First-principles data

Within optB88-vdW, ZrTiGe2 [P2/m] is found to have a density of states within about 0.2 eV of the Fermi level of 0.441 states/eV per atom and a mean Fermi velocity of 3.507 10⁵ m/s.
Within BLYP, Lu<sub>2</sub>NiSi<sub>2</sub>Zn [Pmm2, orthorhombic] is found to have a density of states within about 0.2 eV of the Fermi level of 0.577 states/eV per atom.
BCHfZr [P4/mmm, tetragonal] was studied in OFR2, where its density of states within about 0.2 eV of the Fermi level equals 0.356 states/eV per atom and its mean Fermi velocity equals 6.791 10⁵ m/s.
AlCu<sub>6</sub>In [P-6m2, hexagonal] was studied in r2SCAN+D4, where its density of states within about 0.2 eV of the Fermi level equals 0.306 states/eV per atom.